Al4Te2SeS [Pm]
functional: PBE
shortest Al nearest-neighbour distance: 2.344 Å
first-shell Al bond distance (max.): 2.683 Å

Ge5Si3C2 [Cm]
functional: r2SCAN
volume: 17.0 Å3/atom

CdPbO₂, atomically thin sheet
functional: HSE06
remark: doubtful
conduction band minimum below the vacuum level: 2.14 eV

monoclinic GaAl₃N₄ [Pm], 38% unlike-species pairs, Pm ordering
functional: LDA
remark: doubtful: it includes the strain energy of another functional's geometry
total energy with respect to the Pm configuration with 33% unlike-atom pairs: -0.784 meV/atom

Co2AgCu2 [R-3m]
functional: r2SCAN
net magnetization: 0.73 Bohr magnetons per atom

trigonal WMoS₂Se₂ [P3m1]
functional: GFN1-xTB (tight binding)
remark: doubtful
electron effective mass: 1.27 m₀

orthorhombic Ta₂V₃CN₄ [Amm2]
functional: PET-OMat-S (machine-learned potential)
remark: without LO-TO splitting
maximum zone-center phonon frequency (no LO-TO splitting): 669 cm^-1

tetragonal Fe₆Co₆PtNi [P4mm], at 4 GPa
functional: PBE
ΔV/V: -1.972 %

orthorhombic YSc₄N₅ [Immm]
functional: PET-OMAD-S (machine-learned potential)
Voigt–Reuss–Hill shear modulus: 151.2 GPa
E_VRH: 359.6 GPa

hawleyite (cadmium sulfide)
functional: PBE
ΔE relative to R3m (form 1): 0.69 meV/atom

vanadium disulfide, atomically thin sheet, lattice fixed to that of TaS₂
functional: RPBE
net magnetization: 0.33 Bohr magnetons per atom

Ti2TaNi2PdGe3 [Amm2], +1.5% biaxial strain in the (001) plane
functional: WC
remark: doubtful: the average over energy may be far from the value at the Fermi level itself, and can even change the other way
DOS within ~0.2 eV of EF: 0.543 states/eV per atom

tetragonal YMnAl [P4/nmm]
functional: PET-OMat-S (machine-learned potential)
frequency of the lowest Γ-point optical mode (negative values denote imaginary frequencies): 98.41 cm^-1

4H-germanium, +3% (101̄0) biaxial strain, out-of-plane dimension fixed
functional: GFN1-xTB (tight binding)
calculated VBM–CBM gap: 0.00 eV

Ga4AsSb3 [P3m1]
functional: PBE
DOS within ~0.2 eV of EF: 0.037 states/eV per atom

hexagonal NbVN₂ [P6̄2m]
functional: r2SCAN
remark: doubtful: it includes the strain energy of another functional's geometry
E − E(P6̄ ordering): -12.13 meV/atom